W2MoO9 [Cmmm], -1% uniaxial strain along [010] by DFT (PBEsol) (remark: doubtful: the gap is so narrow that the bands may be inverted) => conduction-band effective mass 0.22 m0
Zn3SSeTe [P3m1] by RPBE => conduction-band effective mass 0.10 m0
Cs2AgAlF6 [Fm-3m] by DFT-LDA => conduction-band effective mass 0.52 m0
KLaZrTiO6 [P2/m] by WC (remark: doubtful) => conduction-band effective mass 0.70 m0